First-principles data

At the PET-MAD-S 1.6 (machine-learned potential) level, HgNPSi in P-6m2, #187 (remark: doubtful: it includes the strain energy of another functional's geometry) shows a formation energy from the elements of 1.2 eV per atom.

At the PET-MAD-S 1.6 (machine-learned potential) level, HfN4Nb3 in Pmm2, #25 shows a formation energy from the elements of -1.5 eV per atom.

At the SevenNet-0 (machine-learned potential) level, HLiS in Pcca, #54 shows a formation energy from the elements of -0.8 eV per atom. In experiments on HLiS (phase not stated), the formation enthalpy is -60.1 kcal/mol (298 K).

According to PBE+U, VGa3O6 in R3 has a formation energy from the elements of -2.3 eV per atom.

According to optB88-vdW, Se4SnW in P3m1, #156 (remark: doubtful: it includes the strain energy of another functional's geometry) has a formation energy from the elements of -0.2 eV per atom.

According to rVV10, Ge3MgO6Zn2 in P3m1, #156 has a formation energy from the elements of -1.4 eV per atom.

At the DFT-PBE level, GeHfO6Pb in P2, #3 shows a formation energy from the elements of -1.7 eV per atom.

According to LAK, HfLaNaO6Pb in F-43m, #216 (remark: doubtful: it includes the strain energy of another functional's geometry) has a formation energy from the elements of -2.6 eV per atom.

According to DFT-PBE, O6P2W in Cmce, #64 (remark: doubtful: it includes the strain energy of another functional's geometry) has a formation energy from the elements of -1.7 eV per atom.

According to vdW-DF-C09, In7GaWSe7 in P3m1 has a formation energy from the elements of -0.2 eV per atom.

According to DFT (LDA), GePdPtSi in Pm, #6 (remark: doubtful: it includes the strain energy of another functional's geometry) has a formation energy from the elements of -0.6 eV per atom.

According to revPBE, CdPbSSe in P3m1 (remark: doubtful: it includes the strain energy of another functional's geometry) has a formation energy from the elements of -0.5 eV per atom.